formula	space group	method	result
tetragonal In2 La1 Mg6	P4/mmm	PBEsol+U	electronic density of states near the Fermi level (within about 0.2 eV) 0.416 states/eV per atom
rhombohedral S1 Se1 Te2 Zn4	R3m	PET-OMat-S (machine-learned potential)	B0 50 GPa
rhombohedral Ag1 O1 S1 Y1	R3̄m	DFT (PBEsol)	volume per atom 16.8 Å3/atom
orthorhombic Co3 Cu2 Ge1	Cmmm	DFT (PBEsol)	electronic density of states near the Fermi level (within about 0.2 eV) 1.142 states/eV per atom; spin polarisation in the vicinity of the Fermi level -66.29 %; Voigt–Reuss–Hill shear modulus 70.73 GPa; E_VRH 189.5 GPa; largest atomic spin magnetic moment 1.066 Bohr magnetons; Poisson's ratio (Hill) 0.340